Calculations on Ge-Si bond oxidation in an aqueous medium with HO$_{2}$⁻ as the oxidant (SiGe represented by a GeH$_{2}$(SiH$_{3}$)-SiH$_{3}$ cluster) (1 further explicit water, etchant at 1 mol/L, an alternative to the lowest path found, multistep oxidation) with LC-ωPBE-D3(BJ)/SMD//B3LYP-D4 (remark: this method missed its lab check; rough, as a constrained structure stands in for a saddle; with so few waters the separated reactants lie too high, so the etchant seems too reactive; ωB97M-V's barriers for Ge and SiGe are far above those from measured etch rates) yield a Gibbs energy barrier at 25 °C (largest rise from the reactants or any minimum reached first) of 74.5 kJ/mol. Calculations on the breaking of the Si-N bond by F⁻(aq) in silicon nitride modeled as the cluster SiF$_{3}$-N(SiH$_{3}$)$_{2}$ (3 further explicit waters, etchant at 1 mol/L, associative path) with r²SCAN-D4/SMD//B3LYP-D4 (remark: this method missed its lab check; ωB97M-V's Si-N barriers are far below those from measured etch rates) yield a Gibbs energy barrier at 25 °C (largest rise from the reactants or any minimum reached first) of 42.3 kJ/mol and a log10 of the Eyring rate per bond in s⁻¹ (25 °C, 1 mol/L of etchant) of 5.4. With ωB97M-V/C-PCM//B3LYP-D4, we obtain for the aqueous etch step in which acid hydrolysis with H$_{3}$O⁺ breaks the Si-N bond of SiF$_{2}$-NH in silicon nitride modeled as the ring cluster SiF$_{2}$NH(SiH$_{2}$NH)$_{2}$ (3 further explicit waters, etchant at 1 mol/L, associative path) (remark: this method missed its lab check; ωB97M-V's Si-N barriers are far below those from measured etch rates) a Gibbs energy barrier at 25 °C (largest rise from the reactants or any minimum reached first) of 62.0 kJ/mol and a log10 of the Eyring rate per bond in s⁻¹ (25 °C, 1 mol/L of etchant) of 1.9. Calculations on aqueous-phase oxidative attack of Cl$_{2}$ on the Ge–Ge bond of a Ge(GeH$_{3}$)(OH)$_{2}$-GeH$_{3}$ cluster representing germanium (3 further explicit waters, etchant at 1 mol/L, one-step oxidation) with LC-ωPBE-D3(BJ)/SMD//B3LYP-D4 (remark: this method missed its lab check; ωB97M-V's barriers for Ge and SiGe are far above those from measured etch rates) yield a Gibbs energy barrier at 25 °C (largest rise from the reactants or any minimum reached first) of 100.7 kJ/mol and a log10 of the Eyring rate per bond in s⁻¹ (25 °C, 1 mol/L of etchant) of -4.8. With ωB97M-V/SMD//B3LYP-D4, we obtain for the aqueous SiHF$_{2}$-GeH$_{3}$ + HF$_{2}$⁻ reaction (Si–Ge cleavage, SiGe cluster model) (3 further explicit waters, etchant at 1 mol/L, associative path) (remark: this method missed its lab check; ωB97M-V's barriers for Ge and SiGe are far above those from measured etch rates) a Gibbs energy barrier at 25 °C (largest rise from the reactants or any minimum reached first) of 35.4 kJ/mol, a log10 of the Eyring rate per bond in s⁻¹ (25 °C, 1 mol/L of etchant) of 6.6 and a log10 of the second-order Eyring rate constant per bond in L mol⁻¹ s⁻¹ (25 °C, dilute limit) of 7.8. With r²SCAN-D4/SMD//B3LYP-D4, we obtain for the aqueous-phase Si-Si bond-breaking reaction of HF$_{2}$⁻ with Si(OSiH$_{3}$)$_{3}$-SiH$_{3}$ (a model compound for silicon underneath its native oxide layer) (3 further explicit waters, etchant at 1 mol/L, associative path) (remark: this method missed its lab check; B3LYP-D4 and ωB97M-V disagree, so the saddle may be misplaced) a Gibbs energy barrier at 25 °C (largest rise from the reactants or any minimum reached first) of 76.6 kJ/mol and a log10 of the Eyring rate per bond in s⁻¹ (25 °C, 1 mol/L of etchant) of -0.6. With ωB97M-V/SMD//B3LYP-D4, we obtain for Si-Si bond oxidation by H$_{2}$SO$_{5}$ in water (silicon cluster model Si(SiH$_{3}$)$_{2}$(OH)-SiH$_{3}$) (3 further explicit waters, etchant at 1 mol/L, its parts already together, multistep oxidation) (remark: this method missed its lab check) a Gibbs energy barrier at 25 °C (largest rise from the reactants or any minimum reached first) of 92.2 kJ/mol and a log10 of the Eyring rate per bond in s⁻¹ (25 °C, 1 mol/L of preassociated etchant) of -3.4. Calculations on Si-Si bond oxidation by H$_{2}$O$_{2}$ in water (silicon cluster model Si(SiH$_{3}$)$_{2}$(OH)-SiH$_{3}$) (1 further explicit water, etchant at 1 mol/L, an alternative to the lowest path found, one-step oxidation) with ωB97M-V/C-PCM//B3LYP-D4 (remark: this method missed its lab check; probably too high, as this functional overestimates saddles with a long O-O bond) yield a Gibbs energy barrier at 25 °C (largest rise from the reactants or any minimum reached first) of 135.9 kJ/mol.